DFT results

At the r²SCAN+rVV10 level, a free-standing (100) film of 4 cation layers cut from polar orthorhombic (Pca21) HfO2 (polar axis c, bare) (remark: not checked against measurements) shows a mean QTAIM charge of the cations in cation plane 1 from the surface (top and bottom averaged) of 2.59 e and a mean QTAIM charge of the cations in cation plane 2 from the surface (top and bottom averaged) of 2.65 e.
According to r²SCAN+rVV10, a vacuum-separated ZrO₂ (001) slab containing 3 cation layers and constructed from the monoclinic structure (space group P21/c) (nothing adsorbed on either face) (remark: not checked against measurements; it may have no barrier to the lower form; only metastable) has a ⟨q_Bader⟩ of cations in cation layer 1 (numbered from the higher-E_vac side) of 2.60 e, a ⟨q_Bader⟩ of cations in cation layer 2 (numbered from the higher-E_vac side) of 2.67 e and a ⟨q_Bader⟩ of cations in cation layer 3 (numbered from the higher-E_vac side) of 2.58 e.
According to r²SCAN+rVV10, a free-standing (101) film of 8 cation layers cut from polar orthorhombic (Pca21) Hf0.5Zr0.5O2 (polar axis c, Hf and Zr in alternate planes, with 1 H2O taken up on each face per 37 Å² cell) (remark: not checked against measurements; it may have no barrier to the lower form; only metastable) has an average cation Bader charge in cation layer 1 (counted from the positive polar surface) of 2.63 e, an average cation Bader charge in cation layer 2 (counted from the positive polar surface) of 2.66 e, an average cation Bader charge in cation layer 3 (counted from the positive polar surface) of 2.67 e, an average cation Bader charge in cation layer 4 (counted from the positive polar surface) of 2.67 e, an average cation Bader charge in cation layer 5 (counted from the positive polar surface) of 2.67 e and an average cation Bader charge in cation layer 6 (counted from the positive polar surface) of 2.68 e.
According to r²SCAN+rVV10, an isolated TiO₂(110) slab of 8 cation layers cleaved from bulk anatase (I41/amd) (nothing adsorbed on either face) (remark: not checked against measurements) has a mean QTAIM charge of the cations in cation plane 1 from the surface (top and bottom averaged) of 2.21 e, a mean QTAIM charge of the cations in cation plane 2 from the surface (top and bottom averaged) of 2.28 e, a mean QTAIM charge of the cations in cation plane 3 from the surface (top and bottom averaged) of 2.35 e and a mean QTAIM charge of the cations in cation plane 4 from the surface (top and bottom averaged) of 2.34 e.